{"formula": "orthorhombic Ca6HfSe5S3", "sg": "No. 42", "xc": "DFT (PBEsol)", "average volume per atom [Å^3/atom]": 25}